Computed values

transition-state theory on RPBE with r2SCAN+rVV10's prefactor predicts that a single Ge adatom on W(100) (remark: the same calculation in r2SCAN+rVV10 missed its lab check on barriers; the prefactor is assumed, and may be tenfold off) has a rate per path of the adatom exchange mechanism with a surface-layer atom at 25 °C of 3.5e-20 s⁻¹, a rate per path of the adatom exchange mechanism with a surface-layer atom at 100 °C of 1e-13 s⁻¹, a rate per path of the adatom exchange mechanism with a surface-layer atom at 250 °C of 2.5e-06 s⁻¹ and a rate per path of the adatom exchange mechanism with a surface-layer atom at 400 °C of 0.031 s⁻¹.
transition-state theory on RPBE with r2SCAN+rVV10's prefactor predicts that Rh/Au(100) (single adatom) (remark: the same calculation in r2SCAN+rVV10 missed its lab check on barriers; the adatom is metastable, as it's lower once it enters or rearranges the surface; functionals disagree on its spin; the prefactor is assumed, and may be tenfold off) has a rate per path of the adatom exchange mechanism with a surface-layer atom at 25 °C of 2.4e+09 s⁻¹, a rate per path of the adatom exchange mechanism with a surface-layer atom at 100 °C of 1.1e+10 s⁻¹, a rate per path of the adatom exchange mechanism with a surface-layer atom at 250 °C of 5.6e+10 s⁻¹ and a rate per path of the adatom exchange mechanism with a surface-layer atom at 400 °C of 1.4e+11 s⁻¹.